{"compound": "Ga0.5Fe0.5N", "space_group": "No. 216", "system": "random mixed crystal", "method": "r²SCAN", "average sphere-integrated spin moment magnitude per N atom [Bohr magnetons]": 0.08}
{"compound": "Hf0.75Cr0.25O2", "space_group": "No. 14", "system": "random mixed crystal", "method": "r²SCAN", "average sphere-integrated spin moment magnitude per Cr atom [Bohr magnetons]": 1.70}